DFT results

crystal  space group  system  theory  ionization potential [eV]  measured
CdTe  Pmmn  (100) surface, 11.5 Å film  r²SCAN  5.69  CdTe (F-43m): ionisation energy 5.8 eV